GGA-PBE predicts that rock-salt potassium chloride has a formation energy from the elements of -2.00 eV/atom. In experiments on it, the formation enthalpy is -436.75 kJ/mol, or -2.2633 eV/atom (298.15 K).

r²SCAN predicts that LiCaAgAl in F-43m (remark: doubtful: it includes the strain energy of another functional's geometry) has a formation energy from the elements of -0.14 eV/atom.

GGA-PBEsol predicts that PbSi4C5 in I-4m2 has a formation energy from the elements of 0.18 eV/atom.

vdW-DF-C09 gives In3Al3N4P2 in Cm a formation energy from the elements of -0.55 eV/atom.

MACE-MPA-0 (machine-learned potential) gives Sc2YAl3O9 in Cmmm a formation energy from the elements of -3.12 eV/atom.

GGA-PBEsol predicts that Cs2PbSnCl6 in P4/mmm (remark: doubtful: it includes the strain energy of another functional's geometry) has a formation energy from the elements of -1.51 eV/atom.

r²SCAN+rVV10 predicts that EuSnN2 in P3m1 (remark: doubtful: it includes the strain energy of another functional's geometry) has a formation energy from the elements of -0.53 eV/atom.

GGA-PBEsol predicts that HfNbO4 in P21/c has a formation energy from the elements of -3.07 eV/atom.

LAK gives SnSiGe2O8 in Imm2 (remark: doubtful: it includes the strain energy of another functional's geometry) a formation energy from the elements of -2.09 eV/atom.

PET-OMat-S (machine-learned potential) predicts that GaB3N2P2 in Amm2 has a formation energy from the elements of -0.06 eV/atom.

LAK predicts that Hf2TiC2N in P-3m1 (remark: doubtful: it includes the strain energy of another functional's geometry) has a formation energy from the elements of -1.34 eV/atom.

PBE+U gives GdCu4Ga8 in Fmmm a formation energy from the elements of -0.21 eV/atom.

PET-OMat-S+D3(BJ) (machine-learned potential) predicts that Sc3In2N5 in C2/m has a formation energy from the elements of -1.20 eV/atom.

SevenNet-l3i5+D3(BJ) (machine-learned potential) gives In2CS in R3m a formation energy from the elements of 0.12 eV/atom.

r²SCAN predicts that RuPt2Te6 in C2/m (remark: doubtful: it includes the strain energy of another functional's geometry) has a formation energy from the elements of -0.35 eV/atom.

MS2 gives indium nitride (InN) in F-43m a formation energy from the elements of 0.07 eV/atom. Experimentally, InN (P63mc) has a formation enthalpy of -4.8 kcal/mol (298 K).

r²SCAN gives Si7Ge3Sn4 in Imm2 a formation energy from the elements of 0.12 eV/atom.

PET-OMat-S (machine-learned potential) gives CaZrCo10 in P6/mmm a formation energy from the elements of -0.01 eV/atom.

GGA-PBE gives Sn2CdZnO4 in P4/mmm a formation energy from the elements of -0.90 eV/atom.

TPSS gives Pb2TiCrO6 in P4/mmm (remark: doubtful: it includes the strain energy of another functional's geometry) a formation energy from the elements of -1.97 eV/atom.

PET-OMat-S (machine-learned potential) gives LaPd2Ge2 in I4/mmm a formation energy from the elements of -0.86 eV/atom.

GGA-PBEsol predicts that GeSc2Se2Te2 in Imm2 has a formation energy from the elements of -0.98 eV/atom.

PET-OMat-S (machine-learned potential) gives Hg4S2SeTe in P3m1 a formation energy from the elements of -0.13 eV/atom.

GGA-PBE gives Co2HfGa2 in I4/mmm (remark: doubtful: it includes the strain energy of another functional's geometry) a formation energy from the elements of -0.21 eV/atom.

GGA-PBE gives AgBiAsI in Pmc21 a formation energy from the elements of 0.14 eV/atom.

GGA-PBE predicts that La2CdMoO6 in R-3 (remark: doubtful: it includes the strain energy of another functional's geometry) has a formation energy from the elements of -2.58 eV/atom.

GGA-PBEsol predicts that ZrWTe8 in P422 has a formation energy from the elements of -0.30 eV/atom.

DFT-LDA gives Ca2YCP in P4/mmm (remark: doubtful: it includes the strain energy of another functional's geometry) a formation energy from the elements of -0.48 eV/atom.

r²SCAN gives TiSi3O8 in P3m1 a formation energy from the elements of -3.06 eV/atom.

DFT-LDA predicts that ZrCuSiAs in P4/nmm (remark: doubtful: it includes the strain energy of another functional's geometry) has a formation energy from the elements of -0.70 eV/atom.

GGA-PBE predicts that MgZn7O8 in R3m has a formation energy from the elements of -1.56 eV/atom.

GGA-PBEsol gives TiWCu2 in P4mm a formation energy from the elements of 0.16 eV/atom.